DFT results

[r2SCAN+D4] AsOBr (P21): formation energy = -0.93 eV per atom
[PBE] TiTa6W (R3m): formation energy = 0.00 eV per atom
[r2SCAN] cubic GeP4Br4 (F-43m): formation energy = -0.31 eV per atom
[r2SCAN] hexagonal AgCs3O (P63/mmc): formation energy = -0.68 eV per atom